r²SCAN gives a neutral vacancy on the Sn sublattice in rhombohedral PbAl2SnO6 (R3, rhombohedral) (40-atom cell, chemical potentials of the pure elements) a defect formation energy of 5.10 eV.
GGA-PBEsol gives a neutral vacancy on the Te sublattice in wurtzite zinc telluride (Zn-rich environment, 36 atoms per supercell) a defect formation energy of 2.34 eV.